Simulation summary

orthorhombic MgCu₂Zn₆ intermetallic in Immm
functional: r2SCAN
resistivity–mean free path product along the worst axis: 10.4 ×10⁻¹⁶ Ω m²

HfZrRhCu in Amm2
functional: r2SCAN
real part of the relative permittivity at 633 nm: -2.4
ε″(633 nm): 18